With r2SCAN+rVV10, we obtain for CaO(100)/RbLuO₂(101̄1), coincidence cell 2 a work of separation of 0.358 J/m2, a shortest nearest-neighbour distance across the interface of 2.49 Å and an interface dipole barrier of 2.56 eV.